* triclinic hafnium zirconate [P-1], H interstitial, ordered alloy: r2SCAN with HSE06 band edges (remark: a lower state may be missing; the host's gap may be too narrow) E(+/-) - E_VBM 3.90 eV, E_CBM - E(+/-) 1.48 eV
* tetragonal GeSi3 [P-4m2], W dopant on a Si site, ordered alloy, Wyckoff position 1c coordinated by 4 Si atoms at 2.36 Å on average: DD-RSH-CAM (remark: spin-orbit coupling matters here, and is left out; less sure for a partly filled d or f shell; a charge may not be stable; this method missed its lab check) E(0/-) - E_VBM 0.84 eV, E_CBM - E(0/-) 0.06 eV
* sinoite (disilicon dinitride oxide), B dopant on a Si site: DD-RSH-CAM (remark: a lower state may be missing; the host's gap may be too wide; this method missed its lab check) E(+/0) - E_VBM 1.24 eV, E_CBM - E(+/0) 6.86 eV, E(0/-) - E_VBM 2.19 eV, E_CBM - E(0/-) 5.92 eV
* monoclinic zirconium(IV) oxide, Si dopant on a Zr site, N↑ − N↓ equivalent to 0 μB at q = 0 and 1 μB at q = -1, higher-lying local minimum at q = 0: DD-r2SCAN E(0/-) - E_VBM 4.79 eV, E_CBM - E(0/-) 1.22 eV